B2 W₀.₅Mo₀.₅ / PET-OMat-S (machine-learned potential) / energy relative to the Ama2 structure: -105.7 meV/atom
stishovite (silicon(IV) oxide) / GGA-PBEsol / energy relative to the Ama2 structure: 61.96 meV/atom